Computed values

Q: What does LC-ωPBE-D3(BJ)/SMD//B3LYP-D4 with no outer waters give for the aqueous conversion of [Al(C2H6O2)(H2O)5]³⁺ (octahedral, singlet, ligand bound by 1 alcohol OH, protonated at alcohol O and coordinated alcohol O) to [Al(C2H6O2)(H2O)4]³⁺ (octahedral, singlet, ligand bound by 2 alcohol OH, protonated at coordinated alcohol O ×2) (balanced by liquid water; ligand, in any protonation state: ethylene glycol) (remark: not checked against measurements)?
A: The standard Gibbs energy change at 25 °C is 4.6 kJ/mol.

Task: estimate the LAK on r²SCAN geometries result for a Ga atom (bonded to 4 O at 1.82 to 1.88 Å) (the higher in coupling of 2 such) in a-InGaZnO4 (low density, 4.75 g/cc) (defect-free, quenched sample 4) (remark: such values missed their lab check; a learned potential made the glass; the sign means little, as η is near 1).
Answer: quadrupole coupling C_Q of ⁷¹Ga 16.1 MHz

Task: estimate the ωB97M-V/SMD//B3LYP-D4 result for the aqueous cleavage of the Ga-O bond of Ga(OH)2(H2O)-OGa(OH)2(H2O) (a cluster model of Ga2O3) by NH2OH (by its O) (3 further explicit waters, etchant at 1 mol/L, a path on which the metal first binds the new group) (remark: this method missed its lab check; includes the metal's uptake of water; the metal may hold too few waters; forms with a further bridge, which can be much lower, were left out).
Answer: Gibbs energy of the reactant complex relative to the separated reactants (25 °C) -11.4 kJ/mol, Gibbs energy of the first transition state relative to the separated reactants (Ga-O forms and H transfer, 25 °C) 21.7 kJ/mol, Gibbs energy of the first intermediate relative to the separated reactants (with the bond whole and a new group other than water on the metal, 25 °C) 8.4 kJ/mol, Gibbs energy of the second transition state relative to the separated reactants (2 H transfers, 25 °C) 23.1 kJ/mol, Gibbs energy of the second intermediate relative to the separated reactants (with the bond whole and a new group other than water on the metal, 25 °C) -15.3 kJ/mol and Gibbs energy of the third transition state relative to the separated reactants (Ga-O breaks, 25 °C) 14.6 kJ/mol

Q: What does RPBE//rev-vdW-DF2 give for the reaction CNH2* → NH2* + C* on Mo(321)?
A: The activation barrier from the adsorbed reactant is 0.79 eV.

Q: What does r²SCAN + Boltzmann transport with a constant mean free path give for Zn13Rh [#12] (r2SCAN structure, axes c < b < a) (remark: this method missed its lab check; a component's sign depends on the scattering that is assumed; the bands' parts of the mean Hall coefficient nearly cancel, so unequal scattering could change even its sign)?
A: The ordinary weak-field Hall coefficient at 295 K (negative if electron-like) (averaged over directions) is 1.02 ×10⁻¹⁰ m³/C.

Task: estimate the rev-vdW-DF2 result for a 5-layer stack of MoS2 in AbA BcB CaC AcA BaB stacking (sites lettered from the bottom, anions in capitals) (remark: not checked against measurements).
Answer: spacing between the facing atomic planes of layers 1 and 2 (from the bottom) 3.018 Å, spacing between the facing atomic planes of layers 2 and 3 (from the bottom) 3.017 Å, spacing between the facing atomic planes of layers 3 and 4 (from the bottom) 3.040 Å and spacing between the facing atomic planes of layers 4 and 5 (from the bottom) 3.018 Å

Task: estimate the rev-vdW-DF2 result for solid Sn(C9H16NS2)2(C4H9)2 (C9H16NS2 has SMILES CCN(C(=S)[S-])C1CCCCC1, C4H9 has SMILES [CH2-]CCC) (molecular crystal, space group P-1, 2 formula units per primitive cell, an ordered model of a disordered crystal).
Answer: mean Sn-S bond length 2.591 Å, mean Sn-C bond length 2.170 Å, shortest intermolecular S-H contact 2.77 Å, shortest intermolecular H-H contact 2.18 Å and shortest intermolecular C-H contact 2.76 Å

Task: estimate the r²SCAN on r²SCAN+rVV10 geometries result for the 180° domain wall on (10-10) in wurtzite Al0.926Y0.037B0.037N (the zigzag inversion boundary IDB*, one random arrangement of 216 sites) (remark: not checked against measurements).
Answer: wall energy 222 mJ/m² and mean barrier for the wall to move one step, held flat 523 mJ/m²

Q: What does r²SCAN+rVV10//rev-vdW-DF2 give for *CH3CH2OH → *CH3CHOH + *H over Ir(111) (remark: not checked against measurements)?
A: The reaction energy (each species adsorbed separately) is -0.35 eV.

Task: estimate the rev-vdW-DF2 result for the reaction Mo(CH3C(CH2)(CH3)N)((CH3)3CN)* → Mo((CH3)3CN)* + CH3C(CH2)(CH3)N* on Si-terminated tetragonal MoSi2(112) (remark: this method puts whole depositions too far uphill; the surface itself rearranges).
Answer: reaction energy (each species adsorbed separately) -0.04 eV

Q: What does harmonic transition-state theory on rev-vdW-DF2 give for the formation of CH2* and adsorbed atomic carbon from CH2C* on silicon-terminated PtSi(011) in the b < a < c cell setting (remark: this method missed its lab check on barriers; the surface itself rearranges)?
A: The log10 of the forward rate constant in s⁻¹ (200 °C) is -12.2, the log10 of the forward rate constant in s⁻¹ (300 °C) is -7.8 and the log10 of the forward rate constant in s⁻¹ (400 °C) is -4.7.

Task: estimate the r2SCAN result for gallium(III) oxide [#12] (β-gallia-type structure, axes b < c < a, β = 104°, in uniaxial strain normal to (001), lateral lattice held) (remark: past the first instability in r2SCAN).
Answer: distance between the Ga-O neighbours that the load stretches most (at 10.5% tensile strain) 2.227 Å, distance between the Ga-O neighbours that the load stretches most (at 11.2% tensile strain) 2.280 Å, distance between the Ga-O neighbours that the load stretches most (at 11.6% tensile strain) 2.317 Å and distance between the Ga-O neighbours that the load stretches most (at 12% tensile strain) 2.586 Å